With LDA, we obtain for Co5Pd3 (P3m1) a net moment of 1.16 μB/atom.

With r²SCAN, we obtain for a (100)-cut slab of MgMnGe (about 8 Å thick, with Zn for the outermost Mg) a net moment of 1.06 μB/atom.

With r²SCAN, we obtain for the (100) surface of Ba2CoB2O6 (C2/m) (8.3 Å film) (remark: not the ground state) a net moment of 0.27 μB/atom.

Calculations on the (11-20) surface plane of TaFeGe (P63mc) (4.1 Å film) with PBEsol yield a net moment of 0.26 μB/atom.

Calculations on Cr4Fe (C2/m) with LDA yield a net moment of 0.31 μB/atom.

Calculations on the (100) surface plane of ScMnRuSi2 (I-4m2) (5.8 Å film) with PBEsol yield a net moment of 0.55 μB/atom.

Calculations on the (110) surface plane of VGeO4 (I41md) (8.9 Å film) with PBEsol yield a net moment of 0.17 μB/atom.

With r²SCAN+rVV10, we obtain for the (110) surface plane of Fe2PtPdNi2 (P4/mmm) (5.6 Å film) a net moment of 1.48 μB/atom.

Calculations on the (11-20) surface of Ti4CrAlC2 (P-6m2) (7.5 Å film) with r²SCAN (remark: doubtful: the cells may be in different spin or electronic states, so their differences needn't come from the stated change) yield a net moment of 0.08 μB/atom.

Calculations on Fe5Co6Si (Immm) with PBEsol yield a net moment of 1.88 μB/atom.

With r²SCAN, we obtain for DyPtSb (F-43m) a net moment of 1.64 μB/atom.

With r²SCAN, we obtain for a (100) film of YMnSiN (about 7 Å thick (on the ordered crystal's own axes)) a net moment of 0.49 μB/atom.

With PBEsol, we obtain for the (110) surface of Pt5Ni4Cu (P4/mmm) (7.6 Å film) a net moment of 0.40 μB/atom.

With r²SCAN, we obtain for hexagonal Gd2O2S (P-3m1) a net moment of 2.80 μB/atom.

Calculations on Na2MnH6 (Fm-3m) with HSE06 yield a net moment of 0.33 μB/atom.

With optB86b-vdW+SOC, we obtain for NiGaSn2O6 (R3) a net moment of 0.15 μB/atom.

Calculations on NiPtO3 (R-3) with HISS (remark: not the ground state) yield a net moment of 0.40 μB/atom.

With PBEsol, we obtain for CuAgB2F10 (P4) a net moment of 0.07 μB/atom.

Calculations on the (10-10) surface plane of Fe3Al2Ge (P63/mmc) (8.4 Å film) with r²SCAN yield a net moment of 1.13 μB/atom.

With PBEsol, we obtain for the (001) surface plane of NaCl-type AmP (11.2 Å film) a net moment of 3.00 μB/atom.

Calculations on Ni2H (P-3m1) with MVS yield a net moment of 0.35 μB/atom.

Calculations on the (010) surface plane of double perovskite La2ZnRhO6 (8.5 Å film) with r²SCAN yield a net moment of 0.10 μB/atom.

Calculations on Fe5AgPt3Ni (Pmm2) with HSE06 yield a net moment of 1.79 μB/atom.

With rev-vdW-DF2, we obtain for Co3Ni (Pm-3m) a net moment of 1.38 μB/atom.

With r²SCAN, we obtain for the (10-10) surface plane of Ti3Co2Cu (P-3m1) (7.2 Å film) (remark: doubtful) a net moment of 0.11 μB/atom.

Calculations on Y2Mn2ReNiSi4 (I-4) with r²SCAN yield a net moment of 0.65 μB/atom.

Experiment gives Ni3Fe (Pm-3m) a saturation moment per atom of 1.2 μB (Cu3Au type, ordered, approximate). With LDA, we obtain for awaruite (Ni3Fe) a net moment of 1.16 μB/atom.

Calculations on the (101) surface plane of CrIr (P4/mmm) (6.4 Å film) with WC (remark: doubtful) yield a net moment of 0.33 μB/atom.

With r²SCAN, we obtain for a (0001) film of Mn2Ga2Si (about 10 Å thick (on the ordered crystal's own axes)) a net moment of 0.94 μB/atom.

With LDA, we obtain for Ba2NiF6 (P-3m1) a net moment of 0.22 μB/atom.

With LDA, we obtain for the (001) surface plane of Ba2CoN2 (I4/mmm) (19.0 Å film) a net moment of 0.20 μB/atom.

Calculations on Sr4TiCoO8 (Cmmm) with r²SCAN yield a net moment of 0.07 μB/atom.